Calculated properties

r²SCAN+rVV10 predicts that C6H8ClN3O5 (P-1) has a hole mass (along a) of 4.7 m_e. r2SCAN meta-GGA predicts that Cs3Te2OF10 (I4/mmm) has a hole mass (in the ab plane) of 24 m_e and a hole mass (along c) of 3.2 m_e. r²SCAN+rVV10 predicts that rhombohedral LaH₂Br (R-3m) has a hole mass (in the ab plane) of 0.39 m_e. r²SCAN+rVV10 predicts that orthorhombic RbHgBrCl₂ (Cmcm) has a hole mass (along a) of 0.96 m_e, a hole mass (along c) of 1.4 m_e and a hole mass (along b) of 1.9 m_e. r²SCAN+rVV10 gives AlGeSe3 (P-31m) a hole mass (in the ab plane) of 1.1 m_e and a hole mass (along c) of 0.89 m_e. r²SCAN+rVV10 predicts that triclinic C₂₈H₂₈Cu₂I₂N₆S₂ (P-1) has a hole mass (along a) of 13 m_e. r²SCAN+U+rVV10 predicts that CsMnSbCl6 (P312) has a hole mass (in the ab plane) of 44 m_e and a hole mass (along c) of 22 m_e. r²SCAN+U predicts that Ba3Ti20O40 (C2/m) has a hole mass (at 8° from the normal to the bc plane) of 38 m_e. r2SCAN meta-GGA gives monoclinic SrSi₇N₁₀ (Pc) a hole mass (at 7° from the normal to the bc plane) of 1.6 m_e, a hole mass (along b) of 2.3 m_e and a hole mass (at 7° from c) of 11 m_e. r2SCAN meta-GGA predicts that pseudowollastonite-type BaGeO3 (C2/c) has a hole mass (at 9° from [10−1]) of 10 m_e, a hole mass (along b) of 15 m_e and a hole mass (along [101]) of 16 m_e. r²SCAN+U gives FeNbF6 (P-1) a hole mass (at 38° from the normal to the ab plane) of 3.6 m_e, a hole mass (at 21° from the normal to the bc plane) of 14 m_e and a hole mass (at 9° from b) of 19 m_e. r2SCAN meta-GGA predicts that trigonal Sr₃Ga₃SbSi₂O₁₄ (P321) has a hole mass (in the ab plane) of 7.8 m_e and a hole mass (along c) of 8.3 m_e. r2SCAN meta-GGA predicts that monoclinic Cs₃YF₆ (P2₁/c) has a hole mass (along b) of 16 m_e, a hole mass (at 3° from the normal to the ab plane) of 20 m_e and a hole mass (at 3° from a) of 31 m_e. r²SCAN+rVV10 gives monoclinic C₄H₁₀Cl₄NbS₂ (P2₁) a hole mass (along c) of 13 m_e. r²SCAN+U gives rhombohedral Cs₂U₃ReO₁₂ (R-3m) a hole mass (in the ab plane) of 29 m_e. r²SCAN+U predicts that Li2NiCo(PO4)2 (P21/m) has a hole mass (along b) of 2.6 m_e and a hole mass (along a) of 4.5 m_e. r2SCAN meta-GGA predicts that monoclinic Nd(SO₄)(OH) (P2₁/c) has a hole mass (at 3° from [10−1]) of 1.7 m_e, a hole mass (at 23° from the normal to the bc plane) of 3.8 m_e and a hole mass (along b) of 39 m_e. r2SCAN meta-GGA gives hexagonal RbCd(CO₃)F (P-6c2) a hole mass (in the ab plane) of 11 m_e and a hole mass (along c) of 4.8 m_e. r²SCAN+rVV10 gives monoclinic BaAgAuGeS₄ (C2) a hole mass (at 20° from the normal to the bc plane) of 0.30 m_e, a hole mass (along b) of 0.53 m_e and a hole mass (at 20° from c) of 0.65 m_e. r2SCAN meta-GGA predicts that orthorhombic LuAcS₃ (Cmcm) has a hole mass (along c) of 0.33 m_e, a hole mass (along a) of 1.1 m_e and a hole mass (along b) of 1.3 m_e. r²SCAN+U gives monoclinic PbFeO₄ (P2/c) a hole mass (at 13° from [10−1]) of 2.5 m_e, a hole mass (at 19° from [101]) of 5.7 m_e and a hole mass (along b) of 9.0 m_e. r2SCAN meta-GGA gives Li4CeO4 (Cmcm) a hole mass (along c) of 1.0 m_e, a hole mass (along a) of 2.0 m_e and a hole mass (along b) of 7.4 m_e. r²SCAN+rVV10 gives C14H24AuKN2O6S2 (P-1) a hole mass (at 13° from b) of 10 m_e and a hole mass (at 20° from the normal to the bc plane) of 23 m_e. r²SCAN+U predicts that monoclinic Li₄BiNiO₆ (C2) has a hole mass (along b) of 3.3 m_e, a hole mass (at 14° from [101]) of 3.5 m_e and a hole mass (at 13° from [10−1]) of 12 m_e.